Formula & Space group & Case & Theory & Tr(κ$_L$)/3 at 300 K [W/(m·K)] & in-plane (⊥ c) lattice thermal conductivity at 300 K [W/(m·K)] & c-axis component of the lattice thermal conductivity tensor at 300 K [W/(m·K)] & Tr(κ$_L$)/3 at 300 K with zero isotopic mass variance [W/(m·K)] \\
\hline
MgZnTe$_2$ & P$\bar{4}$m2, #115 & ε_[001] = +1.2%, uniaxial & r²SCAN & 12.63 & 13.09 & 11.71 & 13.15 \\